First-principles data

Task: estimate the r2SCAN meta-GGA result for orthorhombic YSc3Zn2 intermetallic (Pmc2_1).
Answer: N(E_F) 0.44 per eV per atom